With r2SCAN, we obtain for Al3BaLiN4 [P4_2/m] a magnetic moment of 0.00 μB/atom.
Calculations on Mo4Nb2C5 [C2/m] with r2SCAN yield a magnetic moment of 0.00 μB/atom.
With r2SCAN+rVV10, we obtain for Bi12SbO20 [I23] (remark: the magnetic order is undecided) a magnetic moment of 0.03 μB/atom.
Calculations on Rh2Ni3Ca [P6/mmm] with r2SCAN yield a magnetic moment of 0.64 μB/atom.
Calculations on Ta7Yb2C8 [P-3m1] with r2SCAN yield a magnetic moment of 0.00 μB/atom.
With r2SCAN+rVV10, we obtain for 1T'-WTe2 [P2_1/m] a magnetic moment of 0.00 μB/atom.
Calculations on Zn4Sr [I4/mmm] with r2SCAN yield a magnetic moment of 0.00 μB/atom.
With r2SCAN, we obtain for PbHgTi5B8 [P3m1] a magnetic moment of 0.00 μB/atom.
Calculations on SnBe2SiN4 [Pc] with r2SCAN yield a magnetic moment of 0.00 μB/atom.
Calculations on SnGa2ZnP4 [I-42m] with HSE06 yield a magnetic moment of 0.00 μB/atom.
Calculations on NiNb4Se8 [P63/mmc] with r2SCAN yield a magnetic moment of 0.13 μB/atom.
Calculations on Hf2SiC [P6_3/mmc] with r2SCAN yield a magnetic moment of 0.00 μB/atom.
Calculations on CdGeSe2 [Pnma] with r2SCAN yield a magnetic moment of 0.00 μB/atom.
Calculations on Ti5SbSe3 [Cm] with r2SCAN+D3 yield a magnetic moment of 0.00 μB/atom.
Calculations on Ti2Ta2SiB6 [P-6m2] with r2SCAN yield a magnetic moment of 0.00 μB/atom.
Calculations on Mg4SnAs4 [Cmcm] with r2SCAN+rVV10 yield a magnetic moment of 0.00 μB/atom.
Calculations on LiCsO [R-3m] with optB86b-vdW yield a magnetic moment of 0.00 μB/atom.
Calculations on Be4SrBaN4 [P4/mbm] with r2SCAN+rVV10 yield a magnetic moment of 0.00 μB/atom.
Calculations on Ge15P8Te3Br [Pm-3n] with r2SCAN+rVV10 yield a magnetic moment of 0.00 μB/atom.
With r2SCAN, we obtain for PbBa4Sb2 [I-42d] a magnetic moment of 0.00 μB/atom.
Calculations on OsTl2O5 [Pnma] with r2SCAN yield a magnetic moment of 0.00 μB/atom.
Calculations on Pt2RuNi3 [C2/m] with r2SCAN yield a magnetic moment of 0.71 μB/atom.
Calculations on CoY2Ge4 [Amm2] with r2SCAN yield a magnetic moment of 0.00 μB/atom.
Calculations on BiSI [P-3m1] with rev-vdW-DF2 yield a magnetic moment of 0.00 μB/atom.
Calculations on CdPb2S3 [C2/m] with r2SCAN+rVV10 yield a magnetic moment of 0.00 μB/atom.
Calculations on SnCu2Cs2S4 [Fddd] with r2SCAN yield a magnetic moment of 0.00 μB/atom.
With r2SCAN, we obtain for TaAlCd2O6 [R-3] a magnetic moment of 0.00 μB/atom.
Calculations on TaBaO3 [Pn-3] with r2SCAN (remark: the magnetic order is undecided) yield a magnetic moment of 0.07 μB/atom.
Calculations on MoO3 [P63] with r2SCAN yield a magnetic moment of 0.00 μB/atom.
Calculations on TaS [P4/nmm] with r2SCAN+rVV10 yield a magnetic moment of 0.00 μB/atom.
With r2SCAN, we obtain for Ba6Sr7HgO28 [P-1] a magnetic moment of 0.00 μB/atom.
Calculations on Cu2ThP2 [P-3m1] with r2SCAN yield a magnetic moment of 0.00 μB/atom.